{"compound": "amorphous InGaZnO4 of low density (5.53 g/cm³)", "system": "Zn atom (bonded to 5 O; to 4 O without the defect; 3.97 Å from the defect) at an O vacancy (charge +2; the missing O was bonded to 2 In and 1 Ga; nearest metals In at 2.1 Å, In at 2.5 Å, Ga at 2.6 Å, Ga at 3.2 Å and Zn at 3.6 Å)", "method": "r²SCAN", "remark": "not checked against measurements; a learned potential made the glass; includes a lasting rearrangement of the glass; without the cell's charged background, about 0.2 eV higher per unit of positive charge; with the core hole its sign may differ", "Zn 1s binding energy shift in the initial-state approximation, relative to the Zn mean in the pristine film [eV]": 0.04, "Zn 1s binding energy shift without final-state effects, relative to the same atom in the absence of the defect [eV]": 0.02}